{"formula": "titanium diffusing through bulk ruthenium", "xc": "rev-vdW-DF2", "remark": "the same calculation in r2SCAN missed its lab check", "Em of the substitutional Ti–Ru vacancy pair [eV]": 2.22}
{"formula": "Ti diffusion along the coincidence interface between Ru (0001) and the N-terminated (111) face of TiN", "case": "commensurate 16:13 interface supercell, rotated 13.9°, TiN strained 0.3%/0.3%", "xc": "DFT (PBEsol)", "remark": "the same calculation in r2SCAN missed its lab check; an idealized interface", "energy barrier for migration along [21̄1̄0] of the pair formed by Ti on a Ru site and a Ru vacancy [eV]": 2.86, "energy barrier for migration along [011̄0] of the pair formed by Ti on a Ru site and a Ru vacancy [eV]": 2.86}